Calculated properties

Within transition-state theory on optB88-vdW//r2SCAN+rVV10, the reaction Hf(NMe2)4 → C8H23HfN4* + H* (by C-H scission; Hf(NMe2)4 = tetrakis(dimethylamido)hafnium) at a full inhibitor layer of CF3C2H4SH (bound by CF3C2H4SH → C3H4SF3* + ½ H2; 6.1 per nm²) on W (110), bare (cell footprint 1.48 nm², gas pressure set to 10 Pa) (remark: not checked against measurements; from a constrained structure, not a true saddle; the final products' energy is unknown; with estimated vibrations) is found to have a log10 of the site-normalized net reaction rate in s⁻¹ at 150 °C, with competing channels neglected of -94.4, a log10 of the site-normalized net reaction rate in s⁻¹ at 250 °C, with competing channels neglected of -77.7 and a log10 of the site-normalized net reaction rate in s⁻¹ at 350 °C, with competing channels neglected of -66.2.
The reaction Ru(acac)(CO)2* + H2 → RuH(CO)2* + Hacac on methylated amorphous SiO2 (a model of SiOCH), with 2.8 Si-CH3 and 1.4 OH per nm², carrying the product of O-H* + Ru(acac)2(CO)2 → O-Ru(acac)(CO)2* + Hacac (cell footprint 1.45 nm², gas pressure set to 10 Pa) was studied in transition-state theory on rev-vdW-DF2//r2SCAN+rVV10 (remark: not checked against measurements; one patch of a glass that a learned potential made; the slab may have a lower form), where its log10 of the site-normalized net reaction rate in s⁻¹ at 150 °C, with competing channels neglected equals -2.9, its log10 of the site-normalized net reaction rate in s⁻¹ at 250 °C, with competing channels neglected equals -1.9, its log10 of the site-normalized net reaction rate in s⁻¹ at 350 °C, with competing channels neglected equals -1.3 and its log10 of the site-normalized net reaction rate in s⁻¹ at 450 °C, with competing channels neglected equals -0.8.
Within rev-vdW-DF2//r2SCAN+rVV10, tricarbonyl(trimethylenemethane)ruthenium adsorbed on a full inhibitor layer of 1,2-ethanedithiol (bound by ethanedithiol → C2H5S2* + ½ H2; 3.4 per nm²) on bare TiN(100) (1.78 nm² cell) (remark: not checked against measurements; its electronic state is in doubt; the reference layer relaxed to a lower form) is found to have an E$_{ads}$ of the molecule (negative = bound) of -0.38 eV.
Within ωB97M-V//r2SCAN+rVV10, the reaction C3H3N2* + H* → imidazole at a full inhibitor layer of imidazole (bound by imidazole + OH* → C3H3N2* + H2O; 3.3 per nm²) on OH-terminated amorphous HfO$_2$ (6.7 OH nm⁻²) (supercell area of 1.19 nm²) (remark: r2SCAN+rVV10 missed its lab check on layers' densities and losses; one patch of a glass that a learned potential made) is found to have an energy barrier of 0.26 eV.
Within transition-state theory on r2SCAN+rVV10, bis(ethylcyclopentadienyl)ruthenium adsorbed on a full inhibitor layer of (tert-butyl)(dimethylamino)dimethylsilane (bound by SiMe2(tBu)(NMe2) → SiC8H20N* + ½ H2; 1.9 per nm²) on bare Ru(0001) (1.57 nm² cell) (remark: not checked against measurements; with estimated vibrations) is found to have an Arrhenius desorption activation energy of the intact molecule at 250 °C of 0.75 eV, a log10 of the attempt frequency for molecular desorption in s⁻¹ at 250 °C of 18.2, a log10 of the molecular desorption rate constant in s⁻¹ at 150 °C of 9.3, a log10 of the molecular desorption rate constant in s⁻¹ at 250 °C of 11.1 and a log10 of the molecular desorption rate constant in s⁻¹ at 350 °C of 12.2.
Within r2SCAN+rVV10, the reaction Hf(NMe2)4 → Hf(NMe2)3* + NMe2* (Hf(NMe2)4 = tetrakis(dimethylamido)hafnium) at a full inhibitor layer of isopropanol (bound by iPrOH → C3H7O* + ½ H2; 3.4 per nm²), less one molecule per cell, on Cu (111), bare (supercell area of 1.48 nm²) (remark: an unconfirmed saddle; the inhibitors move aside, over an unknown barrier) is found to have a Bader charge on the reacting Hf atom in the transition state of 2.28 e and a Bader charge on the reacting N atom in the transition state of -1.14 e.